First-principles data

crystal; space group; method; result
CaSb2F8; C2/m; r2SCAN+rVV10; "calculated smallest valence-to-conduction band separation at the same k-point 5.13 eV; calculated band gap including spin-orbit coupling 4.92 eV"
titanium vanadium oxide (Ti2VO6); Pnnm; r2SCAN+U; calculated smallest valence-to-conduction band separation at the same k-point 1.45 eV
NiS3O9; Cc; r2SCAN+U; calculated smallest valence-to-conduction band separation at the same k-point 2.38 eV
Al2CaGe2O8; P-3; r²SCAN; calculated smallest valence-to-conduction band separation at the same k-point 4.60 eV